Calculated properties

| Formula | Case | Theory | Bader charge of P (ground state) [e] | Change in the Bader charge of P (from the perfect crystal) [e] |
|---|---|---|---|---|
| ZB indium(III) phosphide | point defect Ir_In, charge +2, atom: P with 1 Ir at 2.27 Å and 3 In at 2.66 Å, 2.3 Å from the defect | r²SCAN | -0.45 | 0.37 |